Computed values

MoS6SnW (space group Cm) by LDA (remark: doubtful: it includes the strain energy of another functional's geometry) -> heat of formation -0.7 eV atom⁻¹
Cu2PtRu3Sc3Zr3 (space group Imm2) by PBEsol -> heat of formation -0.5 eV atom⁻¹